DFT results

trigonal ordered Sn₀.₆Ge₀.₄Te₂ in P-3m1, No. 164 was studied in SOGGA, where its density of electronic states g(E) within roughly 0.4 eV on either side of the Fermi level equals 0.647 states/eV per atom.
Si3As4 in Fd-3m was studied in LAK, where its density of electronic states g(E) within roughly 0.4 eV on either side of the Fermi level equals 0.364 states/eV per atom.
Within optB86b-vdW, tetragonal BaPtSnSi₂ in I4mm, No. 107 is found to have a density of electronic states g(E) within roughly 0.4 eV on either side of the Fermi level of 0.346 states/eV per atom and an enthalpy of mixing ΔH_mix from the I4mm end members BaPtSn₃ and BaPtSi₃ of 42.55 meV/atom.
Within TM, AgSO4 in P-1 (+3% biaxial strain in the (010) plane, other dimensions held) is found to have a density of electronic states g(E) within roughly 0.4 eV on either side of the Fermi level of 0.319 states/eV per atom.
Within r2SCAN+SOC, tetragonal YHfIr₂ in P4/mmm, No. 123 is found to have a density of electronic states g(E) within roughly 0.4 eV on either side of the Fermi level of 0.593 states/eV per atom.
Within LDA, orthorhombic Co₄RuWSi₄ in Cmmm, No. 65 is found to have a density of electronic states g(E) within roughly 0.4 eV on either side of the Fermi level of 0.910 states/eV per atom.
Within HSE06, Mn3Fe5 in R32 is found to have a density of electronic states g(E) within roughly 0.4 eV on either side of the Fermi level of 0.454 states/eV per atom, a spin polarisation near the Fermi level of -44.75 %, a maximum phonon frequency at Γ (simulation cell) of 337.5 1/cm and a maximum spin magnetic moment on a single atom of 4.013 Bohr magnetons.
orthorhombic NbW₂Mo₉ in Immm, No. 71 (biaxially strained by -0.75% in the (010) plane) was studied in AM05, where its density of electronic states g(E) within roughly 0.4 eV on either side of the Fermi level equals 0.576 states/eV per atom.